compound & symmetry & case & method & phonon contribution to the electrical resistivity at 300 K at the r2SCAN level, with any spin-orbit coupling (SOC) correction included [micro-ohm cm] & phonon-limited resistivity at 300 K along the most conductive direction (r2SCAN, with any spin-orbit correction) [micro-ohm cm] & r2SCAN electrical resistivity anisotropy ratio (max/min, including any SOC correction) & r2SCAN electron mean free path at 300 K, including any spin-orbit correction [nm] & electron transport relaxation time τtr at 300 K (Drude model, r2SCAN, incl. any SOC correction) [fs] & ρ(300 K) for 8 nm × 8 nm wire (r2SCAN, SOC-corrected where applicable) [micro-ohm cm] \\
\hline
trigonal Ir3Zn2Al & P-3m1 & spin-orbit: if heavy & the Boltzmann equation for a metal (on r2SCAN's electron-phonon coupling, with PBEsol's spin-orbit correction) & 6.08 & 5.46 & 1.44 & 18.0 & 20.0 & 16.8 \\